Calculated properties

We ran RPBE on rescaled r2SCAN geometries on a pair of substitutional fluorine (replacing copper) and interstitial nitrogen atoms in copper (Cu) (No. 225) (108-site supercell, 3.46 Å apart, sharing 1 host neighbour, N beside 6 Cu) (remark: not checked against measurements) and found that its binding energy (positive for attraction) is 0.032 eV.

We ran r2SCAN+rVV10 on HF adsorbed on hydroxylated β-Ga2O3(010) with 5.8 terminal OH and 5.8 bridging OH per nm² (coverage 0.73 per nm², intact) (remark: at best metastable, as a reacted form is lower in r2SCAN+rVV10) and found that its energy cost of deforming the surface to its adsorbed geometry is 0.51 eV, its deformation energy of the adsorbate is 0.51 eV, its adsorbate-slab interaction energy, excluding deformation energies is -1.88 eV, its non-local van der Waals contribution to the adsorption energy is -0.07 eV, its change in vibrational zero-point energy (ZPE) due to adsorption is 0.05 eV and its maximum harmonic frequency of the adsorbate is 1630 1/cm.

We ran HISS + one-dimensional multiphonon theory with HSE06 coupling on P on Si's site in α-quartz SiO2 (P3221) (net spin 1 μB at charge 0 and 0 μB at charge -1, in a metastable form at charge 0) (remark: one charge is never the lowest (negative U); one vibration describes it poorly; such values missed their lab check badly, and real capture can be far faster) and found that its electron capture cross section by direct multiphonon emission at 300 K for the defect in charge state 0 is 3.1e-14 cm².

We ran r2SCAN on HSE06 geometries on the N_O defect in bixbyite indium sesquioxide (No. 206) (charge 0, spin 1/2, about C1 symmetry, nucleus: In with 5 O at 2.17 to 2.21 Å and 1 N at 2.19 Å, 2.19 Å from the atom with the most spin) and found that its quadrupolar coupling constant C_Q of ¹¹⁵In is 168 MHz and its net unpaired spin inside the atomic Voronoi polyhedron is -0.004 electrons.

We ran ωB97M-V//ωB97X-D3(BJ) on gaseous TiCl3 (name: titanium trichloride) and found that its proportion of Ti 3d character in the extra electron's orbital in the optimised anion structure is 84 %, its proportion of Cl 3p character in the extra electron's orbital in the optimised anion structure is 10 %, its contribution from outside the free atoms' occupied shells to the extra electron's orbital in the optimised anion is 7 % and its root-mean-square radius of the excess electron's orbital at the optimized anion geometry is 1.2 Å.

When the Si_i defect in gallium(III) antimonide-I is calculated with DD-RSH-CAM (remark: an unsure finite-size correction; a lower state may be missing; spin-orbit coupling matters here, and is left out; this method missed its lab check), the E(2+/0) - E_VBM is 0.60 eV and the E_CBM - E(2+/0) is 0.42 eV.

When a perovskite cell of 4 SrTiO3 units with 1 of its titanium atoms replaced by hafnium ((001) film clamped to the lattice of SrRuO3, space group P1, pseudocubic axes a ≤ b, single domain at 0 K and fixed strain) is calculated with DFT-PBEsol (remark: the same calculation in r2SCAN+rVV10 missed its lab check; functionals give different space groups; for one orientation of the dopants; the cell is polar, so this may be a frozen ferroelectric's response; omits the quantum motion that keeps real SrTiO3 non-polar), the mean static dielectric constant ε_0 is 414, the out-of-plane static κ is 43.7, the static dielectric constant ε_0 in the a direction is 580, the static dielectric constant along b is 620 and the static permittivity ε_c is 43.7.

When an O atom (neighbours Ga at 1.80 Å (which has 4 O), Ga at 1.83 Å (4 O), Ga at 2.34 Å (5 O); 2.99 Å from the defect) at an O vacancy (charge +2; the missing O was bonded to 1 Ga and 2 Zn; nearest metals Zn at 2.4 Å, Zn at 2.6 Å, Ga at 2.8 Å, Ga at 3.4 Å and Ga at 3.4 Å) in amorphous In-Ga-Zn oxide (In:Ga:Zn = 1:3:2) is calculated with LAK on r2SCAN geometries (remark: such values missed their lab check; a learned potential made the glass; the sign means little, as η is near 1), the ¹⁷O quadrupolar coupling constant C_Q is -5.14 MHz and the electric field gradient asymmetry parameter is 0.97.